formula & case & method & remark & ΔRA relative to the clean boundary [fΩ m²] & specific resistance [fΩ m²] & mean reflection coefficient for electrons [%] & area-normalised Landauer conductance, G/A [×10¹⁵ S/m²] \\
\hline
Ti at the Σ9 (221)[1-10] symmetric tilt grain boundary in fcc Ir & substituting for Ir, 1.13 solute atoms per nm² & PBEsol + Landauer transport & the same calculation in r2SCAN missed its lab check on pure metals' clean boundaries; may not be converged & 0.068 & 0.678 & 57.3 & 0.8445 \\
Ti substituting for Cu at the Σ5 (310)[001] symmetric tilt grain boundary in θ-CuAl2 & 1.1 solute atoms per nm² & LAK + Landauer transport & the same calculation in r2SCAN missed its lab check on pure metals' clean boundaries; may include another fault beside the boundary; a lower, rearranged form isn't counted; may not be converged & 0.268 & 0.792 & 41.9 & 0.5286 \\